Within r2SCAN, ordered In0.625Ga0.375As [R3, no. 146] is found to have a calculated gap between filled and empty levels of 0.037 eV.
A P_O center (2-fold site) in alpha-V2O5 [Pmmn, no. 59] (with 10% phosphorus) was studied in mBEEF (remark: doubtful: the moment doesn't fit the electron count, so bands are partly filled on this k-mesh), where its calculated gap between filled and empty levels equals 0.000 eV.
Within DD-r²SCANH, a neutral Sn_i center in PbTi2SnO6 [Amm2, no. 38] (30-atom supercell) is found to have a calculated gap between filled and empty levels of 1.079 eV.
Within PBEsol, a neutral Sn_Ge center (site 8 of 8) in SnGe4Si [Cm, no. 8] (36-atom supercell) is found to have a calculated gap between filled and empty levels of 0.021 eV.
An Al_Hg center in cinnabar-type HgTe (1 out of 12) was studied in PBEsol, where its calculated gap between filled and empty levels equals 0.000 eV.
Cu3Ga3Se2Te4 [Cc, no. 9] was studied in PBEsol, where its calculated gap between filled and empty levels equals 0.111 eV.
Within TM, P substituting for S (site 1 of 4) in Pt5S8Se2 [P-3m1] (1 in 24) is found to have a calculated gap between filled and empty levels of 0.000 eV.
A neutral V_Ge center in CoGeTe [Pbca, no. 61] (24-atom supercell) was studied in LDA (remark: doubtful: the moment doesn't fit the electron count, so bands are partly filled on this k-mesh), where its calculated gap between filled and empty levels equals 0.000 eV.
Within HSE06, a neutral Hg vacancy (site 4 of 7) in Hg7ZnSe3Te5 [Cm] (48-atom cell) is found to have a calculated gap between filled and empty levels of 0.000 eV.
Within HLE16, a neutral Sb_i center in ordered GaAs0.8Sb0.2 [I-4, no. 82] (40-atom supercell) is found to have a calculated gap between filled and empty levels of 0.000 eV.
Within HSE06, Gd4Nb4PO15 [P1] is found to have a calculated gap between filled and empty levels of 1.448 eV and a largest spin moment on one atom of 6.878 μB.
Within r2SCAN, a Ti_Bi center in Bi2Si3O9 [P63/m, no. 176] (1 out of 4) is found to have a calculated gap between filled and empty levels of 1.250 eV.
Within PBEsol, Cd substituting for Ga (next to 4 Sb) in Ga7P2As2Sb3 [P1] (1 in 14) is found to have a calculated gap between filled and empty levels of 0.000 eV.
Within DD-r²SCANH, a Te_I center in H4NI phase III (1 out of 8) is found to have a calculated gap between filled and empty levels of 2.580 eV, a net spin moment of the cell of 1 μB and a largest spin moment on one atom of 0.583 μB.
Within B3PW91, a Ca_Nb center in LiNbO2 [P63/mmc, no. 194] (1 out of 8) (remark: doubtful: the moment doesn't fit the electron count, so bands are partly filled on this k-mesh) is found to have a calculated gap between filled and empty levels of 0.000 eV, a net spin moment of the cell of 2.5 μB and a largest spin moment on one atom of 0.510 μB.
Within HSE06, a Cd_Sb center (site 3 of 3) in a sheet of ScSb3Se4Te2 (1 out of 6) is found to have a calculated gap between filled and empty levels of 0.000 eV.
HCuOF [P21/c, no. 14] was studied in r2SCAN, where its calculated gap between filled and empty levels equals 1.482 eV.
CaV2O5 [P21/m, no. 11] was studied in HSE06, where its calculated gap between filled and empty levels equals 3.378 eV and its largest spin moment on one atom equals 0.774 μB.
Within r²SCAN+rVV10, a P_S center (site 2 of 2) in ordered MoS0.5Se0.25Te1.25 [P3m1, no. 156] (1 out of 6) is found to have a calculated gap between filled and empty levels of 0.000 eV.
CaTl2O4 [Cmcm] was studied in LDA, where its calculated gap between filled and empty levels equals 0.000 eV.
Within HSE06, a Br_Te center (site 2 of 2) in ordered W0.5Mo0.5STe [P-3m1, no. 164] (with 25% bromine) is found to have a calculated gap between filled and empty levels of 0.000 eV.
Within HSEsol, Ca4ZnSn2 [R-3m, no. 166] is found to have a calculated gap between filled and empty levels of 0.000 eV.
Within HSE06, TiV3O8 [Pm, no. 6] is found to have a calculated gap between filled and empty levels of 2.257 eV and a largest spin moment on one atom of 0.823 μB.
Within HSE06, a vanadium atom occupying a lanthanum lattice site in rhombohedral LaGaO3 [R-3c, no. 167] (1 out of 6) is found to have a calculated gap between filled and empty levels of 3.239 eV, a net spin moment of the cell of 2 μB and a largest spin moment on one atom of 1.619 μB.